Computed values

Formula, Space group, Case, Method, Remark, Result
Hf2S4Se6Sn3, P3m1, -0.75% (0001) biaxial strain, rev-vdW-DF2, -, volume per atom 24 A^3/atom
Ti2AlC MAX phase, P63/mmc, -1% uniaxial strain along [1-100], DFT (r2SCAN), -, density of states N(E) averaged over approximately E_F ± 0.2 eV 0.326 states/eV per atom; energy difference ΔE with respect to the unstrained lattice 1.335 meV/atom; longitudinal stress in uniaxial tension (+) or compression (−) -3.116 GPa
CdHg2STe2, I-4m2, -, vdW-DF2, -, volume per atom 35 A^3/atom
Fe2Co5Ni, I4/mmm, -, DFT (LDA), -, density of states N(E) averaged over approximately E_F ± 0.2 eV 1.338 states/eV per atom; spin polarization near the Fermi level -16.51 %; arithmetic mean of the Voigt and Reuss shear moduli 113.8 GPa; Young's modulus (Voigt–Reuss–Hill average) 292.1 GPa; stiffness matrix element C11 408.4 GPa; stiffness matrix element C12 80.29 GPa
CoNiSb4V2, P-3m1, -1.5% (0001) biaxial strain, DFT (r2SCAN), -, "density of states N(E) averaged over approximately E_F ± 0.2 eV 0.697 states/eV per atom; energy difference ΔE with respect to the unstrained lattice 3.722 meV/atom; average in-plane normal stress (+ tensile, − compressive) -2.227 GPa"
Pt5RhRu4, P4/mmm, -, DFT (r2SCAN), -, volume per atom 14 A^3/atom
Ag6CaGe2, P4/mmm, "(001) in-plane biaxial strain of +2%, no out-of-plane cell relaxation", rev-vdW-DF2, -, density of states N(E) averaged over approximately E_F ± 0.2 eV 0.291 states/eV per atom
Ge4Ni4Zr3, Immm, -, PET-OMat-S (machine-learned potential), without LO-TO splitting, highest phonon wavenumber at q = 0 (without LO–TO splitting) 277 cm^-1
Ga2Mg4N, I41/amd, -, PET-MAD-S 1.6 (machine-learned potential), -, arithmetic mean of the Voigt and Reuss shear moduli 52.91 GPa; Young's modulus (Voigt–Reuss–Hill average) 126.5 GPa; stiffness matrix element C11 138.4 GPa; stiffness matrix element C12 32.10 GPa; stiffness matrix element C13 41.95 GPa; stiffness matrix element C33 114.7 GPa
CaO4P2, I4/mmm, -, hybrid DFT (HSE06), doubtful: it includes the strain energy of another functional's geometry, E_form -1.6 eV per atom
TaNi4Al5, P4/mmm, "+1.5% biaxial strain in the (001) plane, other dimensions held", hybrid DFT (HSE06), -, computed electronic band gap 0.0 eV
Zr5TaSi4, P4/m, -, DFT (PBEsol), -, E_form -0.9 eV per atom